Calculated properties

Compound & Case & Theory & Remark & Maximum Gibbs energy rise from the reactants or any minimum to a later transition state at 25 °C [kJ/mol] & log10 of the pseudo-first-order Eyring rate constant per bond in s⁻¹ at 25 °C and 1 mol/L etchant \\
\hline
the aqueous cleavage of the Si-Si bond of SiH(SiH3)2-SiH3 (a cluster model of silicon) by F⁻ & 2 further explicit waters, etchant at 1 mol/L, associative path & LC-ωPBE-D3(BJ)/SMD//B3LYP-D4 & this method missed its lab check & 118.7 & -8.0 \\